DFT results

[PBEsol] Sn4Rh4CaSr (Cmmm), +3% uniaxial strain along [001] (remark: without LO-TO splitting): top optical phonon = 229 cm-1
[HSE06] MgCd2ZnO4 (R3m) (remark: without LO-TO splitting): top optical phonon = 615 cm-1
[optB88-vdW] RbClF6 (R-3m) (remark: without LO-TO splitting): top optical phonon = 594 cm-1
[r²SCAN] CoAgCu3 (R3m) (remark: without LO-TO splitting): top optical phonon = 248 cm-1